DFT results

Formula & Space group & Case & observed & Theory & Calculated bandgap energy [eV] \\
\hline
ordered Ge0.5Si0.5O2 (0 1 0) & P2_1/c, No. 14 & film thickness 4.4 Å & - & PBE & 3.04 \\
yttrium monoaluminate (YAlO3) & R-3c, No. 167 & - & - & RPBE & 5.10 \\
Ga4AlP4As & R3m & (11-20) surface, 3.9 Å film & - & WC & 1.84 \\
Ba2H3NSe6 & P-62m & - & - & vdW-DF-cx & 0.24 \\
alpha-caesium chloride (1 1 0) & Pm-3m, No. 221 & film thickness 11.5 Å & bulk CsCl (Pm-3m): band gap 8.1 eV & revPBE & 4.42 \\
indium aluminum magnesium oxide (InAlMgO4) & Cm, No. 8 & - & - & PBE & 2.47 \\
tetralithium orthosilicate (Li4SiO4) & Cmcm, No. 63 & - & - & PBEsol & 5.37 \\
ordered Hf0.5Zr0.5O2 & Pban, No. 50 & - & - & revTPSS & 4.38 \\
BiBrCdS2 & C2/m, No. 12 & - & - & HSE06@PBE & 2.56 \\
aluminium antimonide (AlSb) & - & (1 1 0) surface, film thickness 13.2 Å & bulk AlSb (zincblende, F-43m): band gap 1.6 eV (0 K) & HSE06@PBE & 1.26 \\
LiPS3 (1 1 0) & C2/m, No. 12 & film thickness 11.3 Å & - & PBE0@PBE & 3.98 \\
CaBi2 & Cmcm & (001) surface, 6.8 Å film & bulk CaBi2 (Cmcm): band gap 0 eV (a metal, no gap) & r2SCAN+D3(BJ) & 0.00 \\